Computed values

According to DFT-r2SCAN, La5FePb3 (#193) has an electrons per atom (filled shells, La 5d) of 2.1, a band centre from the Fermi level (filled shells, La 5d) of -1.42 eV, an electrons per atom (filled shells, La 4f) of 0.1, a band centre from the Fermi level (filled shells, La 4f) of -1.01 eV, an electrons per atom (filled shells, Fe 3d) of 6.8 and a band centre from the Fermi level (filled shells, Fe 3d) of -1.85 eV.
According to DFT-r2SCAN, CsF5 (#194) has an electrons per atom (filled shells, Cs 5p) of 6.0, a band centre from the valence band top (filled shells, Cs 5p) of -4.57 eV, an electrons per atom (filled shells, F 2p) of 5.1 and a band centre from the valence band top (filled shells, F 2p) of -2.87 eV.
At the DFT-r2SCAN level, RbGe (P-43n) shows an electrons per atom (filled shells, Rb 4p) of 6.0, a band centre from the valence band top (filled shells, Rb 4p) of -12.27 eV, an electrons per atom (filled shells, Ge 4s) of 1.6, a band centre from the valence band top (filled shells, Ge 4s) of -7.01 eV, an electrons per atom (filled shells, Ge 4p) of 3.0 and a band centre from the valence band top (filled shells, Ge 4p) of -1.51 eV.
At the DFT-r2SCAN level, Fe2Rh4ZnGa (#123) shows an electrons per atom (filled shells, Ga 4s) of 1.2, a band centre from the Fermi level (filled shells, Ga 4s) of -7.56 eV, an electrons per atom (filled shells, Ga 4p) of 2.4 and a band centre from the Fermi level (filled shells, Ga 4p) of -4.13 eV.
At the DFT-r2SCAN level, Hf2ON2 (P1) shows an electrons per atom (filled shells, Hf 5d) of 1.9, a band centre from the valence band top (filled shells, Hf 5d) of -3.45 eV, an electrons per atom (filled shells, O 2p) of 5.0, a band centre from the valence band top (filled shells, O 2p) of -4.14 eV, an electrons per atom (filled shells, N 2p) of 4.2 and a band centre from the valence band top (filled shells, N 2p) of -2.33 eV.
At the r2SCAN+rVV10 level, BaRuCl6 (#15) shows an electrons per atom (filled shells, Ba 5p) of 6.0, a band centre from the valence band top (filled shells, Ba 5p) of -11.69 eV, an electrons per atom (filled shells, Ru 4d) of 6.3, a band centre from the valence band top (filled shells, Ru 4d) of -3.34 eV, an electrons per atom (filled shells, Cl 3p) of 5.4 and a band centre from the valence band top (filled shells, Cl 3p) of -2.70 eV.
At the r2SCAN+rVV10 level, TlDyCdCl6 (#163) shows an electrons per atom (filled shells, Cl 3p) of 5.5 and a band centre from the valence band top (filled shells, Cl 3p) of -1.89 eV.
According to DFT-r2SCAN, Ta4W5Mo4 (#12) has an electrons per atom (filled shells, Ta 5d) of 4.0, a band centre from the Fermi level (filled shells, Ta 5d) of -2.23 eV, an electrons per atom (filled shells, W 5d) of 4.9, a band centre from the Fermi level (filled shells, W 5d) of -2.65 eV, an electrons per atom (filled shells, Mo 4d) of 5.3 and a band centre from the Fermi level (filled shells, Mo 4d) of -2.49 eV.
At the r2SCAN+rVV10 level, SnBiAsS (Pmm2) shows an electrons per atom (filled shells, Sn 5s) of 1.8, a band centre from the Fermi level (filled shells, Sn 5s) of -6.44 eV, an electrons per atom (filled shells, Sn 5p) of 1.8, an electrons per atom (filled shells, Bi 6s) of 1.9, a band centre from the Fermi level (filled shells, Bi 6s) of -11.25 eV and an electrons per atom (filled shells, Bi 6p) of 2.6.
At the r2SCAN+rVV10 level, C15H17NO3 (#4) shows an electrons per atom (filled shells, C 2p) of 2.8, a band centre from the valence band top (filled shells, C 2p) of -4.78 eV, an electrons per atom (filled shells, H 1s) of 0.7, a band centre from the valence band top (filled shells, H 1s) of -5.32 eV, an electrons per atom (filled shells, O 2p) of 4.4 and a band centre from the valence band top (filled shells, O 2p) of -3.75 eV.
At the DFT-r2SCAN level, Cu3MnSe2S2 (#5) shows an electrons per atom (filled shells, Cu 3d) of 9.6, a band centre from the Fermi level (filled shells, Cu 3d) of -2.42 eV, an electrons per atom (filled shells, Mn 3d) of 5.4, a band centre from the Fermi level (filled shells, Mn 3d) of -2.83 eV, an electrons per atom (filled shells, Se 4p) of 4.8 and a band centre from the Fermi level (filled shells, Se 4p) of -3.06 eV.
At the r2SCAN+rVV10 level, C16H15AgClN3 (#2) shows an electrons per atom (filled shells, Ag 4d) of 9.7, a band centre from the valence band top (filled shells, Ag 4d) of -2.64 eV, an electrons per atom (filled shells, C 2p) of 2.9, a band centre from the valence band top (filled shells, C 2p) of -5.13 eV, an electrons per atom (filled shells, N 2p) of 2.9 and a band centre from the valence band top (filled shells, N 2p) of -6.14 eV.